First-principles data

amorphous SiO2 with 4.1 OH per 100 Å² of surface, inhibitor layer of 1,3-dimethylimidazol-2-ylidene (bound by IMe + H* → C5H9N2*), 1.45 nm² periodic slab model; r²SCAN+rVV10 (remark: this method missed its lab check on layers' densities and losses; one more molecule would fit; one patch of a glass that a learned potential made; the slab has a lower form); saturation uptake per unit area, until sites run out or further molecules gain over 0.6 eV less than the first 0.7 molecules per nm²
hydroxylated monoclinic HfO2(-111) surface with terminal and bridging OH densities of 2.3 and 2.3 nm⁻², respectively, reaction Mo(CO)6 → Mo(CO)5* + CO (neutral ligand's displacement), 1.31 nm² simulation cell; transition-state theory on r²SCAN+rVV10 (remark: not checked against measurements; a more strongly bound state lies off this path; the barrier may be largely the molecule's release from another site); log10 k (s⁻¹) for barrier crossing from the adsorbed state, 100 °C -2.6; log10 k (s⁻¹) for barrier crossing from the adsorbed state, 200 °C 0.6; log10 k (s⁻¹) for barrier crossing from the adsorbed state, 300 °C 2.8; log10 k (s⁻¹) for barrier crossing from the adsorbed state, 400 °C 4.3
a-InGaZnO4 (low density, 5.53 g/cc), O atom (bonded to 1 In and 2 Ga at 1.84 to 2.15 Å), sample 6, generated by quenching, no defect introduced; r²SCAN with semicore states (remark: such values missed their lab check; a learned potential made the glass); electric quadrupole coupling constant C_Q of the O-17 nucleus 5.83 MHz
β-Si3N4(0001) with 6.0 NH2 and 6.0 NH per nm², etch step (*N)SiF3 + PF5(g) → *N(PF4) + SiF4(g) (PF5 breaking the last Si-N back bond; once the site has reacted with 2 HF; the site also has a dative bond), 1.50 nm² cell; rev-vdW-DF2//r²SCAN+rVV10 (remark: not checked against measurements; other bonds change too; the reference surface relaxed to a lower form); ΔE_rxn (separated reactants → separated products) -0.10 eV
reaction Si(CH3)(OCH(CH2N(CH3)2)(CH3))* → SiOCH(CH2N(CH3)2)(CH3)* + CH3* on Ni(111); optB88-vdW//rev-vdW-DF2 (remark: not checked against measurements); ΔE_rxn (species adsorbed separately) 0.41 eV
fluorinated α-Al2O3(0001), with 15.3 F per nm², reaction Al* + 3 F* + 2 Si(CH3)3(OCH3)(g) → Al vacancy + AlF(OCH3)2(g) + 2 SiF(CH3)3(g) at a top Al atom (originally bonded to 3 O and 3 F), 1.37 nm² cell; ωB97M-V//r²SCAN+rVV10 (remark: r2SCAN+rVV10 missed its lab check on which materials etch); energy change of the overall reaction per etched atom 4.60 eV
reaction H2* + F* → HF* + H* on Si-terminated hexagonal MoSi2(10-11); harmonic transition-state theory on optB88-vdW//rev-vdW-DF2 (remark: the same calculation in rev-vdW-DF2 missed its lab check on barriers; DFT didn't follow the whole path); base-10 logarithm of the per-site forward rate constant in s⁻¹ at 200 °C and unit coverages -5.1; base-10 logarithm of the per-site forward rate constant in s⁻¹ at 300 °C and unit coverages -2.6; base-10 logarithm of the per-site forward rate constant in s⁻¹ at 400 °C and unit coverages -0.9; log10 of the reverse rate constant in s⁻¹ at 300 °C, per site at unit coverages 5.9
S atom loss from the rearranged gas-phase MoSCl4⁺ ion to give MoCl4⁺; ωB97M-V//ωB97X-D3(BJ) (remark: not checked against measurements; unsure, as CCSD(T) disagrees); ΔE_diss(0 K) 2.51 eV
electron-impact ion-pair formation from gas-phase W(PF3) giving W⁺ + PF3⁻; PBE0-D3(BJ)//ωB97X-D3(BJ) (remark: not checked against measurements; a ground state's spin is unsure); thermochemical threshold at 0 K 9.03 eV
CaF2-type NiSi2, Li substitutional on Ni; PBEsol (remark: not checked against measurements); trace of the relaxation volume tensor 4.1 Å³; slope of the defect formation energy versus biaxial strain in the (001) plane (tensile positive) -23 meV/%; strain derivative of the defect formation energy under uniaxial tension along [100] -7 meV/%
polar orthorhombic (Pca21) HfO2 with Y on 6.25% of the cation sites and compensating vacancies on 1.56% of the O sites, stress-free, one quasi-random Hf30Y2O63 cell, uniform polarization reversal through the tetragonal structure; r²SCAN+rVV10 (remark: not checked against measurements; the tetragonal structure is distorted); switching barrier E_b 66.4 meV per formula unit; end-point energy difference of the switching path (final minus initial) at fixed dopant arrangement 17.9 meV per formula unit
gaseous PhPO3H2, name: phenylphosphonic acid; ωB97M-V//ωB97X-D3(BJ) (remark: the ion is at best metastable); C-centred 2p character of the orbital holding the additional electron in the structurally relaxed anion 86 %; P-centred 3p character of the orbital holding the additional electron in the structurally relaxed anion 5 %; O-centred 2p character of the orbital holding the additional electron in the structurally relaxed anion 4 %; share of the attached electron's orbital in the relaxed anion not accounted for by the isolated atoms' occupied shells 5 %; r.m.s. radius of the attached electron's orbital in the geometry-optimised anion 2.2 Å